Calculated properties

Crystal	Symmetry	Theory	Eg (r2SCAN, no SOC) [eV]	experiment
C12H12O2S	P1	DFT-r2SCAN	2.39	-
C20H12F6O4	P-1, triclinic	DFT-r2SCAN	2.25	-
SrCaYBiO6	P-4n2, tetragonal	DFT-r2SCAN	2.77	-
NbCl4	C2/m, monoclinic	DFT-r2SCAN	1.24	-
ordered Cu3Ta0.6Nb0.4S4	P-42m, tetragonal	DFT-r2SCAN	1.88	-
BaYGaS4	P2_1/m, monoclinic	DFT-r2SCAN	2.13	-
36H-SiC	P3m1	DFT-r2SCAN	2.20	SiC (phase not stated): band gap 3.0 eV (298 K)
CsNa2CuS2	I4/mmm, tetragonal	DFT-r2SCAN	2.58	-
CsHgAuS2	Cmme	DFT-r2SCAN	1.93	-
MgSb	Pbca, orthorhombic	DFT-r2SCAN	0.56	-
KSr2SbBr8	P2/m, monoclinic	DFT-r2SCAN	2.81	-
PaOTeBr	R3m, rhombohedral	DFT-r2SCAN	0.48	-